{"formula": "Ge2 Sc2 Te5", "sg": "#164", "case": "[11̄00] axis strained uniaxially by +3%", "xc": "rVV10", "average strain perpendicular to the loading direction [%]": -0.725}
{"formula": "ordered Cd₀.₅Zn₀.₅S", "sg": "#156", "case": "[112̄0] axis strained uniaxially by +1%", "xc": "PBE", "average strain perpendicular to the loading direction [%]": -0.308}
{"formula": "HfZrO4", "sg": "I41/a", "case": "+0.8% uniaxial strain along [001]", "xc": "PBE", "average strain perpendicular to the loading direction [%]": -0.078}
{"formula": "C1 N1 Nb2", "sg": "#129", "case": "[001] axis strained uniaxially by +3%", "xc": "PBE", "average strain perpendicular to the loading direction [%]": -0.407}
{"formula": "Mg6CdZnO8", "sg": "P4/mmm", "case": "-2% uniaxial strain along [001]", "xc": "PBEsol", "average strain perpendicular to the loading direction [%]": 0.599}
{"formula": "ferroelectric lithium metaniobate", "case": "[0001] axis strained uniaxially by +1.6%", "xc": "PBEsol", "average strain perpendicular to the loading direction [%]": -0.424}
{"formula": "Cu2 Ga1 Mn1 Se4", "sg": "#82", "case": "[001] axis strained uniaxially by -1%", "xc": "PBEsol", "average strain perpendicular to the loading direction [%]": 0.430}
{"formula": "ordered CdS₀.₅Te₀.₅", "sg": "#156", "case": "[112̄0] axis strained uniaxially by +1%", "xc": "PBEsol", "average strain perpendicular to the loading direction [%]": -0.383}